Computed values

Compound & Space group & Method & Result \\
\hline
FeIr2Pt & I-4m2 & r²SCAN & main component V$_{zz}$ of the EFG tensor at Pt 4.25 ×10²¹ V/m²; asymmetry parameter η of the Pt EFG tensor 0.00 \\
triclinic Ni$_{2}$Rh$_{3}$Ir$_{2}$ & P$\bar{1}$ & r²SCAN & main component V$_{zz}$ of the EFG tensor at Ir 3.08 ×10²¹ V/m²; asymmetry parameter η of the Ir EFG tensor 0.17 \\
monoclinic Ba$_{3}$Pt$_{2}$Sb$_{4}$ & C2/m & r2SCAN+rVV10 & main component V$_{zz}$ of the EFG tensor at Pt -14.2 ×10²¹ V/m²; asymmetry parameter η of the Pt EFG tensor 0.81 \\
Th₂IrI₂ & #12 & r2SCAN+rVV10 & main component V$_{zz}$ of the EFG tensor at Ir 19.6 ×10²¹ V/m²; asymmetry parameter η of the Ir EFG tensor 0.95 \\
tetragonal HgSnAs$_{2}$ & I$\bar{4}$2d & r2SCAN+rVV10 & main component V$_{zz}$ of the EFG tensor at Hg 3.44 ×10²¹ V/m²; asymmetry parameter η of the Hg EFG tensor 0.00; magnitude of C$_{Q}$(Hg) 32.2 MHz; highest zero-field quadrupole resonance frequency of the Hg nuclei 16.1 MHz; main component V$_{zz}$ of the EFG tensor at Sn -0.14 ×10²¹ V/m² \\
HgCoPu2O8 & Cmmm & r2SCAN+U & main component V$_{zz}$ of the EFG tensor at Hg -51.8 ×10²¹ V/m²; asymmetry parameter η of the Hg EFG tensor 0.09; magnitude of C$_{Q}$(Hg) 485 MHz; highest zero-field quadrupole resonance frequency of the Hg nuclei 243 MHz \\
tetragonal Hf$_{2}$CoIr$_{2}$CuGa$_{2}$ & P$\bar{4}$m2 & r²SCAN & main component V$_{zz}$ of the EFG tensor at Hf -2.60 ×10²¹ V/m²; highest zero-field quadrupole resonance frequency of the Hf nuclei 41.0 MHz \\
La6AuIn5 & Immm & r²SCAN & main component V$_{zz}$ of the EFG tensor at Au 2.52 ×10²¹ V/m²; asymmetry parameter η of the Au EFG tensor 0.27; magnitude of C$_{Q}$(Au) 33.3 MHz; highest zero-field quadrupole resonance frequency of the Au nuclei 16.9 MHz \\
IrIn4S & Imma & r²SCAN & main component V$_{zz}$ of the EFG tensor at Ir -13.3 ×10²¹ V/m²; asymmetry parameter η of the Ir EFG tensor 0.98; magnitude of C$_{Q}$(Ir) 262 MHz; highest zero-field quadrupole resonance frequency of the Ir nuclei 150 MHz \\
orthorhombic BaHgSnSe$_{4}$ & Ama2 & r2SCAN+rVV10 & main component V$_{zz}$ of the EFG tensor at Hg -24.5 ×10²¹ V/m²; asymmetry parameter η of the Hg EFG tensor 0.91 \\
monoclinic Ba$_{8}$IrF$_{2}$ & C2/m & r2SCAN+rVV10 & main component V$_{zz}$ of the EFG tensor at Ir 5.99 ×10²¹ V/m²; asymmetry parameter η of the Ir EFG tensor 0.07; magnitude of C$_{Q}$(Ir) 118 MHz; highest zero-field quadrupole resonance frequency of the Ir nuclei 59.1 MHz \\
triclinic RbCuAuBr$_{6}$ & P1 & r2SCAN+U+rVV10 & main component V$_{zz}$ of the EFG tensor at Au -2.59 ×10²¹ V/m²; asymmetry parameter η of the Au EFG tensor 0.74; magnitude of C$_{Q}$(Au) 34.3 MHz; highest zero-field quadrupole resonance frequency of the Au nuclei 18.6 MHz \\
Pd14AuZn & Amm2 & r²SCAN & main component V$_{zz}$ of the EFG tensor at Au 8.42 ×10²¹ V/m²; asymmetry parameter η of the Au EFG tensor 0.25; magnitude of C$_{Q}$(Au) 111 MHz; highest zero-field quadrupole resonance frequency of the Au nuclei 56.3 MHz \\
rhombohedral Ba$_{2}$AlIr$_{3}$O$_{12}$ & R$\bar{3}$m & r²SCAN & main component V$_{zz}$ of the EFG tensor at Ir -24.8 ×10²¹ V/m²; asymmetry parameter η of the Ir EFG tensor 0.26; magnitude of C$_{Q}$(Ir) 489 MHz; highest zero-field quadrupole resonance frequency of the Ir nuclei 247 MHz \\
tetragonal Ca$_{2}$RhPt$_{3}$Sn$_{4}$ & P$\bar{4}$m2 & r²SCAN & main component V$_{zz}$ of the EFG tensor at Rh -1.27 ×10²¹ V/m²; asymmetry parameter η of the Rh EFG tensor 0.00 \\
MgHg2Cd2Se5 & I-4m2 & r2SCAN+rVV10 & main component V$_{zz}$ of the EFG tensor at Hg -1.65 ×10²¹ V/m²; asymmetry parameter η of the Hg EFG tensor 0.06 \\